MS-B86bl predicts that monoclinic Au4In3Pd2 [C2/c] (remark: doubtful: it includes the strain energy of another functional's geometry) has an energy of formation of -0.29 eV/atom.

DFT-LDA predicts that a bromine-on-oxygen substitution (2-fold site) in tetragonal vanadyl molybdate (VMoO5) [P4/n] (1 in 20) has a density of states within about 0.4 eV of the Fermi level of 0.366 states/eV per atom, a spin polarisation near the Fermi level of 7.41 %, a net spin moment of the cell of 0.980 μB and a largest spin moment on one atom of 0.869 μB.

GGA-PBEsol predicts that monoclinic Al2As3Ga3P2 [Cm] (remark: doubtful: two programs disagree under PBEsol) has a mean electron mass of 0.35 m_e.

HSE predicts that the (010) facet of orthorhombic CV3 [Pnma] (13.1 Å film) has a density of states within about 0.2 eV of the Fermi level of 0.528 states/eV per atom.

rVV10 gives a nickel-on-arsenic substitution in trigonal AsBaSb [P3m1] (1 in 9) a density of states within about 0.4 eV of the Fermi level of 0.452 states/eV per atom.

r²SCAN+SOC gives the (11-20) facet of trigonal BaLaP2Pd2 [P-3m1] (4.2 Å film) (remark: doubtful) a density of states within about 0.2 eV of the Fermi level of 0.796 states/eV per atom.

r²SCAN predicts that the (101) facet of tetragonal CuHf4Zn [P4/mcc] (7.9 Å film) has a mean distance to the nearest neighbour of 2.673 Å, a distance between the film's outermost nuclei of 6.344 Å and a shortest distance between two atoms of 2.435 Å.

r²SCAN predicts that monoclinic BaO8V3 [P2_1/m] has a largest spin moment on one atom of 0.703 μB.